Calculated properties

With r2SCAN meta-GGA, we obtain for In2Ag2La (I4/mmm, No. 139) an interband ε2 (3 eV) of 13 and an interband ε2 (5 eV) of 4.3.
Calculations on Zn3Y3Si (Imm2, No. 44) with r2SCAN meta-GGA yield a states at the Fermi level of 0.70 per eV per atom.
With r2SCAN meta-GGA, we obtain for Y2Ni4CuGa3 (P-4m2) a nearest neighbours (Ni–Ga) of 2.38 Å, a nearest neighbours (Ni–Cu) of 2.42 Å and a nearest neighbours (Y–Ni) of 2.93 Å.
Calculations on In6AuSr2 (P-3m1, No. 164) with r2SCAN meta-GGA yield a permittivity at 633 nm (ε1) of -12 and a permittivity at 633 nm (ε2) of 16.
Calculations on Cs3Na2UCl9 (P-3m1) with r²SCAN+U shifted to the HSE06 gap yield a refractive index at 589 nm (across c) of 1.66 and a refractive index at 589 nm (along c) of 1.67.
With r²SCAN+rVV10, we obtain for C6H4Cl5NSTe2 (P-1, No. 2) a mean Bader basin volume (C) of 10.7 Å³, a mean Bader basin volume (H) of 6.1 Å³, a mean Bader basin volume (N) of 13.7 Å³, a mean Bader basin volume (Te) of 23.0 Å³, a mean Bader basin volume (S) of 25.1 Å³ and a mean Bader basin volume (Cl) of 31.9 Å³.
Calculations on Al2RhNi (P4/mmm, No. 123) with r2SCAN meta-GGA yield an interband ε2 (0.5 eV) of 48, an interband ε2 (0.75 eV) of 22, an interband ε2 (1 eV) of 12, an interband ε2 (1.25 eV) of 13, an interband ε2 (1.5 eV) of 9.7 and an interband ε2 (2 eV) of 7.8.
With r²SCAN+rVV10, we obtain for K6IBr5 (C2/m, No. 12) a distance to the next valence band of 0.00 eV.